DFT results

Crystal  Space group  System  Functional  Remark  Result
La2Fe2O3S2  I4/mmm, No. 139  -1.2% strain applied along the [110] axis  PET-OMat-S (machine-learned potential)  -  E_strained − E_unstrained 1.175 meV per atom; σ (uniaxial, tension positive) -1.836 GPa
LiNbO3-type ZnTiO3  R3c  +2.4% uniaxial strain along [0001]  PET-OMAD-S (machine-learned potential)  -  E_strained − E_unstrained 3.420 meV per atom; σ (uniaxial, tension positive) 4.449 GPa
Ti4PtS10  C2/m, No. 12  +1% equibiaxial strain in (001)  rev-vdW-DF2  -  E_strained − E_unstrained 1.488 meV per atom; mean in-plane normal stress in the tension-positive convention 1.433 GPa
Zr3O  P6322, No. 182  +0.5% equibiaxial strain in (0001)  SevenNet-l3i5 (machine-learned potential)  -  E_strained − E_unstrained 0.440 meV per atom; mean in-plane normal stress in the tension-positive convention 0.788 GPa
Au7Ag2In2  C2/m, No. 12  -0.5% strain applied along the [001] axis  MACE-MPA-0 (machine-learned potential)  -  E_strained − E_unstrained 0.068 meV per atom; σ (uniaxial, tension positive) -0.218 GPa
C16H24Cl2N2O4  P-1, No. 2  -1% equibiaxial strain in (001)  r2SCAN+D3(BJ)-ATM  -  E_strained − E_unstrained 0.140 meV per atom; mean in-plane normal stress in the tension-positive convention -0.273 GPa
WMo3Se8  P-6m2, No. 187  -3% (0001) biaxial strain, out-of-plane dimension fixed  rev-vdW-DF2  -  E_strained − E_unstrained 27.81 meV per atom; mean in-plane normal stress in the tension-positive convention -7.564 GPa
CuAgGeS3  Cm  -0.75% biaxial strain in the (001) plane  DFT-PBEsol  -  E_strained − E_unstrained 0.636 meV per atom; mean in-plane normal stress in the tension-positive convention -0.628 GPa
Mg2YSbO6  R3, No. 146  shear strain of +1.2% between the [0001] and [1-100] directions  DFT-PBEsol  -  E_strained − E_unstrained 0.444 meV per atom; shear component of the stress tensor 1.000 GPa
Ti2MnIr2PdAl2  P-4m2  +2.4% biaxial strain in the (001) plane, other dimensions held  DFT-r2SCAN  doubtful  E_strained − E_unstrained 21.80 meV per atom
TiCo2NiSi5  P3m1  +1.6% uniaxial strain along [11-20]  MACE-MPA-0 (machine-learned potential)  -  E_strained − E_unstrained 1.761 meV per atom; σ (uniaxial, tension positive) 2.595 GPa
RuIrO4  Pmn21, No. 31  +1.2% equibiaxial strain in (001)  DFT-r2SCAN  -  E_strained − E_unstrained 3.076 meV per atom; mean in-plane normal stress in the tension-positive convention 3.943 GPa